DFT results

[TASK on r2SCAN geometries] diamond-structure Si (Fd-3m) in which Ge replaces 1.85% of the atoms (N_Ge = 9.2×10²⁰ cm⁻³), neutral dopants arranged periodically, fixed undoped r2SCAN cell, without spin-orbit interaction (remark: not checked against measurements): VBM energy of the doped crystal relative to the pristine VBM, after alignment at the host cores = 0.012 eV, spectral weight retained by the valence band edge = 100 %, atom-projected weight of Ge at the valence band edge EV = 3.2 %, ΔE_CBM (doped minus undoped, host cores aligned) = 0.006 eV, unfolded spectral weight of the conduction band minimum = 99 %, Ge character at the bottom of the conduction band = 2.1 %
[LAK on r2SCAN geometries] GaAs (F-43m) at a substitutional Ge doping level of 6.9×10²⁰ cm⁻³ (As-site dopant fraction x = 3.12%), neutral dopants arranged periodically, fixed undoped r2SCAN cell, without spin-orbit interaction (remark: not checked against measurements): VBM energy of the doped crystal relative to the pristine VBM, after alignment at the host cores = 0.131 eV, spectral weight retained by the valence band edge = 94 %, atom-projected weight of Ge at the valence band edge EV = 6.3 %, ΔE_CBM (doped minus undoped, host cores aligned) = 0.065 eV, unfolded spectral weight of the conduction band minimum = 94 %, Ge character at the bottom of the conduction band = 0.6 %
[DFT (r2SCAN)] GaAs (F-43m) at a substitutional Se doping level of 6.9×10²⁰ cm⁻³ (As-site dopant fraction x = 3.12%), neutral dopants arranged periodically, fixed undoped r2SCAN cell, without spin-orbit interaction (remark: not checked against measurements): VBM energy of the doped crystal relative to the pristine VBM, after alignment at the host cores = -0.073 eV, spectral weight retained by the valence band edge = 99 %, atom-projected weight of Se at the valence band edge EV = 1.7 %, ΔE_CBM (doped minus undoped, host cores aligned) = -0.104 eV, unfolded spectral weight of the conduction band minimum = 93 %, Se character at the bottom of the conduction band = 2.4 %
[HSE06 on r2SCAN geometries] As-substituted 3C-SiC (F-43m, 1.56% of the Si sublattice, dopant concentration 7.6×10²⁰ cm⁻³), neutral dopants arranged periodically, fixed undoped r2SCAN cell, without spin-orbit interaction (remark: not checked against measurements): VBM energy of the doped crystal relative to the pristine VBM, after alignment at the host cores = -0.024 eV, spectral weight retained by the valence band edge = 99 %, atom-projected weight of As at the valence band edge EV = 0.2 %, ΔE_CBM (doped minus undoped, host cores aligned) = -0.061 eV, unfolded spectral weight of the conduction band minimum = 100 %, As character at the bottom of the conduction band = 2.0 %